Calculated properties

Compound  Case  Theory  Remark  Result
the reaction H2O2* → OOH* + H* on Co(0001)  -  RPBE//rev-vdW-DF2  only an estimate, as no saddle converged; a reactant or product has no intact minimum; further bonds break past the saddle  activation barrier from the adsorbed reactant 0.80 eV; energy of the transition state relative to the gas-phase reactant 0.76 eV
the reaction HCOOH* → CHOH* + O* on Ir(211) precovered with 1.6 acac per nm²  1.82 nm² cell, acac: acetylacetonate  rev-vdW-DF2  this method missed its lab check on clean surfaces' barriers; the layer rearranges into a lower form than its reference; the layer has a lower arrangement that the search missed; counts from the reactant's rearranged layer; the top may be too high, as its layer is in a higher form than the reactant's; the search may have missed a lower arrangement of the layer  activation barrier from the adsorbed reactant 0.71 eV
surface Al(CH₃)₂Cl splitting into Al(CH₃)Cl and CH₃, all adsorbed, on Al/Ni-terminated NiAl(110) precovered with 8.5 CO per nm²  surface cell area 0.94 nm²  r2SCAN+rVV10//rev-vdW-DF2  the same calculation in rev-vdW-DF2 missed its lab check on clean surfaces' barriers; the barrier may be too high, as the path starts above the reactants' lowest state  activation barrier from the adsorbed reactant 0.79 eV
dissociation of adsorbed HCOOH into adsorbed CHOH and O on PF₃-precovered Rh(111) (3.0 PF₃ per nm²)  surface cell area 1.01 nm²  RPBE//rev-vdW-DF2  the barrier may be too high, as the path starts above the reactants' lowest state  activation barrier from the adsorbed reactant 1.29 eV
dissociation of adsorbed C₂H₂ into 2 CH* on Al/Co-terminated CoAl(110) precovered with 4.4 AlCl nm⁻²  surface cell area 0.91 nm²  rev-vdW-DF2  this method missed its lab check on clean surfaces' barriers; the barrier may be too high, as the path starts above the reactants' lowest state  activation barrier from the adsorbed reactant 1.76 eV; reverse activation barrier from the separately adsorbed products 1.34 eV; energy of the transition state less that on the clean surface, both relative to the gas 0.14 eV
the reaction N2H4* → NH2NH* + H* on Ru(0001) precovered with 5.9 C2H5 per nm²  1.02 nm² cell  RPBE//rev-vdW-DF2  the reactant is unbound in this method, so this means little  activation barrier from the adsorbed reactant 0.66 eV
surface reaction Ru(cyclo[C(CH₂CH₂)CHCHCHCH])(ads) → Ru(ads) + cyclo[C(CH₂CH₂)CHCHCHCH](ads) on RuAl(110) (Al/Ru termination)  -  optB88-vdW//rev-vdW-DF2  the same calculation in rev-vdW-DF2 missed its lab check; the saddle has no imaginary mode on a rigid slab; a much lower path may exist; DFT didn't follow the whole path  activation barrier from the adsorbed reactant 1.33 eV
reaction Hf(N(CH3)2)3(NH3)(Cp)* → Hf(HN(CH3)2)(N(CH3)2)2(NH2)(Cp)* on Hf/N-terminated HfN(100)  -  r2SCAN+rVV10//rev-vdW-DF2  the same calculation in rev-vdW-DF2 missed its lab check; a much lower path may exist  activation barrier from the adsorbed reactant 1.84 eV
reaction HCl* → Cl* + H* on Ni-terminated δ-Ni2Si(100) (axes b < a < c) precovered with 2.9 PF3 per nm²  surface cell area 1.05 nm²  r2SCAN+rVV10//rev-vdW-DF2  the same calculation in rev-vdW-DF2 missed its lab check on clean surfaces' barriers  activation barrier from the adsorbed reactant 0.08 eV; reverse activation barrier from the separately adsorbed products 1.12 eV
reaction Ni(CH2CHCH2)(Cp)* → Ni(CH2CHCH)(Cp)* + H* on Ni/Si-terminated NiSi(111) precovered with 1.7 CH2CHCH2 per nm²  surface cell area 1.16 nm²  optB88-vdW//rev-vdW-DF2  the same calculation in rev-vdW-DF2 missed its lab check on clean surfaces' barriers  activation barrier from the adsorbed reactant 1.22 eV; energy of the transition state relative to the gas-phase reactant -0.79 eV
the reaction CHCNH* → CHCN* + H* on Al/Cu-terminated η2-CuAl(001) (axes b < c < a)  -  optB88-vdW//rev-vdW-DF2  the same calculation in rev-vdW-DF2 missed its lab check  activation barrier from the adsorbed reactant 0.75 eV
the reaction TiCpCl3* → TiCpCl2* + Cl* on Si-terminated C54-TiSi2(111) precovered with 17.6 Ti per nm²  1.36 nm² cell  rev-vdW-DF2  this method missed its lab check on clean surfaces' barriers; the program warned about an electronic state; an adsorbed state may be short-lived; it may split as it lands  activation barrier from the adsorbed reactant 0.10 eV
SiH₃CH₃(ads) → SiH₂CH₃(ads) + H(ads) on Si-terminated CoSi₂(111), iPr-dad-precovered at 0.7 nm⁻²  1.49 nm² cell, iPr-dad: 1,4-diisopropyl-1,4-diazabutadiene  RPBE//rev-vdW-DF2  DFT didn't follow the whole path; an earlier saddle may be higher; the reactant is unbound in this method, so this means little  activation barrier from the adsorbed reactant 0.30 eV
cleavage of the ring–SiH bond in cyclo[CH(SiH)CHCHCHCH]*, giving (Cp)* and SiH*, on the (110) face of the tetragonal phase of MoSi₂ terminated by Mo/Si  -  r2SCAN+rVV10//rev-vdW-DF2  the same calculation in rev-vdW-DF2 missed its lab check  activation barrier from the adsorbed reactant 0.78 eV
surface reaction HCOOH* → HCOO* + H* over Mo(110) in the presence of 2.3 adsorbed acac groups per nm²  1.75 nm² cell, acac: acetylacetonate  RPBE//rev-vdW-DF2  the layer has a lower arrangement that the search missed; the reactant is unbound in this method, so this means little  activation barrier from the adsorbed reactant 0.47 eV
decomposition of Ta(CH₃)₃Cl₂* to Ta(CH₃)₃Cl* + Cl* over silicon-terminated TaSi₂(101̄2) with preadsorbed iodine (6.5 atoms/nm²)  surface cell area 1.53 nm²  rev-vdW-DF2  this method missed its lab check on clean surfaces' barriers; the surface itself rearranges; an adsorbed state may be short-lived; the saddle has no imaginary mode on a rigid slab; the layer rearranges into a higher form than its reference, and a lower one may exist; the search may have missed a lower arrangement of the layer; the saddle is mainly another motion than the bond's breaking  activation barrier from the adsorbed reactant 1.75 eV
reaction Al(dmap)Cl2* → Al(dmap)Cl* + Cl* on Al-terminated Ni2Al3(10-11)  dmap: 1-dimethylamino-2-propoxide  rev-vdW-DF2  this method missed its lab check  activation barrier from the adsorbed reactant 0.05 eV; energy of the transition state relative to the gas-phase reactant -2.05 eV
reaction Si2H6* → 2 SiH3* on Co/Si-terminated CoSi(100) precovered with 13.7 Si per nm²  surface cell area 1.17 nm²  rev-vdW-DF2  this method missed its lab check on clean surfaces' barriers  activation barrier from the adsorbed reactant 0.95 eV; reverse activation barrier from the separately adsorbed products 2.21 eV; energy of the transition state relative to the gas-phase reactant 0.54 eV
reaction Al(N(CH3)2)(MeCp)* → Al(MeCp)* + N(CH3)2* on Al-terminated D023-ZrAl3(110)  -  r2SCAN+rVV10//rev-vdW-DF2  the same calculation in rev-vdW-DF2 missed its lab check  activation barrier from the adsorbed reactant 0.84 eV
CH₂N(ads) → HCN(ads) + H(ads) on Mo₃Si(110) (Si termination, Si precoverage 17.7 nm⁻²)  surface cell area 1.35 nm²  rev-vdW-DF2  this method missed its lab check on clean surfaces' barriers; the surface itself rearranges; the layer rearranges into a higher form than its reference, and a lower one may exist; the search may have missed a lower arrangement of the layer  activation barrier from the adsorbed reactant 1.49 eV